[GGA-PBEsol] anatase (TiO2), biaxial ε_∥ = +1.5%, (001) plane: strain perpendicular to the (001) plane = -2.134 %
[GGA-PBE] double perovskite Sr2MgWO6 (space group I4/m), biaxial ε_∥ = -1%, (001) plane: strain perpendicular to the (001) plane = 0.812 %
[GGA-PBE] Pb2FeNbO6 (space group P4/mmm), biaxial ε_∥ = +2.4%, (001) plane (remark: not the ground state): strain perpendicular to the (001) plane = -2.596 %
[LDA] C11b NbSi2 (space group I4/mmm), +1% biaxial strain in the (001) plane: strain perpendicular to the (001) plane = -0.475 %
[GGA-PBEsol] ordered Sn0.25Si0.25Ge0.5 (space group I-42d), biaxial ε_∥ = -1%, (001) plane: strain perpendicular to the (001) plane = 0.848 %
[GGA-PBE] Sr2RuNbO6 (space group I4/m), biaxial ε_∥ = -4.5%, (001) plane: strain perpendicular to the (001) plane = 3.888 %
[GGA-PBEsol] BaFCl (space group P4/nmm), biaxial ε_∥ = +1.5%, (001) plane: strain perpendicular to the (001) plane = -1.690 %
[GGA-PBEsol] ordered Sc0.75Al0.25N (space group I4/mmm), biaxial ε_∥ = +1%, (001) plane: strain perpendicular to the (001) plane = -0.570 %
[GGA-PBEsol] CuAu-ordered In0.5Ga0.5Sb (space group P-4m2), biaxial ε_∥ = +1%, (001) plane: strain perpendicular to the (001) plane = -1.015 %
[r²SCAN] orthorhombic NaOH, biaxial ε_∥ = +4.5%, (001) plane: strain perpendicular to the (001) plane = -1.372 %
[GGA-PBEsol] Cu4TiS4 (space group I-42m), -3% biaxial strain in the (001) plane: strain perpendicular to the (001) plane = 3.367 %
[GGA-PBEsol] In4Te2SeS (space group I-4m2), +3% biaxial strain in the (001) plane: strain perpendicular to the (001) plane = -1.877 %